[r2SCAN] Al12Pt7Ba2 in P-6: calculated energy band gap = 0.00 eV
[r²SCAN+rVV10 shifted to the HSE06 gap] Cs2PuBr4Cl2 in C2/m: n(589 nm) at 31° from c = 1.87, 589 nm refractive index along an indicatrix axis inclined at 21° to b = 1.95, n (λ = 589 nm, E at 34° to a) = 1.99
[r2SCAN] Ce2Zn17 in P63/mmc: dNN(Zn–Zn) = 2.54 angstrom, Ce–Zn nearest-neighbor distance = 3.08 angstrom
[r2SCAN] Na3NbO4 in P2/c: energy spacing of the two uppermost valence bands = 0.00 eV
[r2SCAN] InCu2Sc in P63/mmc: wavelength of the reflectance dip = 430 nm, R at the reflectance dip = 48 %
[r2SCAN] ZnAuNb2 in P21/m: magnetization M = 0.00 μ_B/atom
[r2SCAN] Pd2SbTe in P-6m2: bandwidth of hyperbolic dispersion = 0.00 eV, mean imaginary part of the interband dielectric function from 800 to 2500 nm = 52
[r2SCAN] Sc8Mg in Fmmm: average QTAIM atomic volume of Sc = 23.2 Å³, average QTAIM atomic volume of Mg = 29.1 Å³
[r2SCAN] Fe3Rh2Pd3 in Pmmm: magnetization = 1.36 T, spin polarization at EF = -43 %
[r2SCAN] beta-VO5P in Pnma: elastic constant C44 = 31.8 GPa, elastic constant C55 = 45.8 GPa, elastic constant C66 = 38.9 GPa
[r2SCAN] Al8ScCa3 in R3m: bulk modulus B = 68 GPa
[r²SCAN+U] V3P6O20 in C2221: magnetization = 0.14 T
[r²SCAN+U+rVV10] RhCo2CsCl8 in R-3: Co–Cl nearest-neighbor distance = 2.21 angstrom, Rh–Cl nearest-neighbor distance = 2.35 angstrom, Cs–Cl nearest-neighbor distance = 3.56 angstrom
[r²SCAN+U] MnRbCl2F in P4/mmm: conduction-band effective mass = 0.44 m_0
[r2SCAN] V12P7 in P-6: perceptual lightness L* = 81, color coordinate a* = 1, yellowness (b*) = 4, CIELAB chroma C* = 5
[r2SCAN] ordered Mg0.5Zn0.5O in I-42d: Zn 3d orbital occupancy per atom = 9.9, zinc 3d band centre (filled states only, valence band top at zero) = -4.13 eV, O 2p orbital occupancy per atom = 5.5, oxygen 2p band centre (filled states only, valence band top at zero) = -2.15 eV
[r2SCAN] Ir4MgLa2As3 in P-4m2: Mg quadrupolar coupling constant CQ (absolute value) = 3.37 MHz, highest ν_NQR(Mg) = 1.01 MHz
[r²SCAN+rVV10] VBSe3 in R-3: average Bader charge of V = 1.42 e, average Bader charge of B = 0.70 e, average Bader charge of Se = -0.71 e
[r2SCAN] Y2ZrIn in P4/mmm: Y 4d orbital occupancy per atom = 2.1, occupied Y 4d band center relative to the Fermi level = -1.43 eV, Zr 4d orbital occupancy per atom = 3.0, occupied Zr 4d band center relative to the Fermi level = -1.03 eV, In 5s orbital occupancy per atom = 1.2, occupied In 5s band center relative to the Fermi level = -5.76 eV
[r2SCAN] RhRu2NpB2 in Cmmm: principal component of the electric field gradient at the boron site = 0.25 ×10²¹ V/m², ηQ(B) = 0.67, B quadrupolar coupling constant CQ (absolute value) = 0.246 MHz, highest ν_NQR(B) = 0.132 MHz
[r²SCAN+U] 2H-NiSrO3: average Bader charge of Sr = 1.68 e, average Bader charge of Ni = 1.47 e, average Bader charge of O = -1.05 e
[r2SCAN] In2Pd8S in Immm: ε2^inter(3 eV) = 11, ε2^inter(5 eV) = 5.7
[r2SCAN] ZnAuLa2 in Fm-3m: real part of the dielectric function at 633 nm = -4.0, imaginary dielectric function ε2(633 nm) = 18
[r2SCAN] IrRh3La2P4 in P-4m2: average Bader charge of La = 1.58 e, average Bader charge of Rh = -0.37 e, average Bader charge of Ir = -0.53 e, average Bader charge of P = -0.38 e
[r²SCAN+rVV10] GaAg2GeTe4 in I-4: cell volume per atom = 31.3 Å3/atom
[r²SCAN+rVV10] BiAgP2Se6 in R-3: Se 4p orbital occupancy per atom = 4.4, selenium 4p band centre (filled states only, valence band top at zero) = -2.67 eV
[r2SCAN] ZnCoSr2N in P4/mmm: resistivity × MFP, worst axis = 26.0 ×10⁻¹⁶ Ω m²
[r²SCAN+rVV10] ordered Ba2.5Sr0.5Bi2 in C2/m: ħω_p = 0.51 eV, root mean square (RMS) electron velocity on the Fermi surface = 2.55 ×10⁵ m/s, product of resistivity and mean free path = 521 ×10⁻¹⁶ Ω m², min. plasma freq. = 0.33 eV, Drude plasma energy (maximum over directions) = 0.73 eV, ρ0λ along the best axis = 288 ×10⁻¹⁶ Ω m²
[r2SCAN] Zn2CaRb2O4 in C2/m: electron effective mass mn* (density of states) = 0.37 m_0, NC (300 K) = 5.6e+18 cm⁻³, energy separation between the two lowest conduction bands = 2.72 eV, mh* = 3.3 m_0, density of states effective mass of holes = 10 m_0, effective DOS Nv (T = 300 K) = 8.3e+20 cm⁻³
[r2SCAN] Zn4Y in I4/mmm: dNN(Zn–Zn) = 2.39 angstrom, Y–Zn nearest-neighbor distance = 3.16 angstrom
[r²SCAN+rVV10] Tl2CmP2S7 in C2/m: largest local spin moment inside an integration sphere = 6.73 μB
[r2SCAN] SrPt4Ag in F-43m: elastic constant C11 = 216 GPa, elastic constant C12 = 121 GPa, elastic constant C44 = 68.1 GPa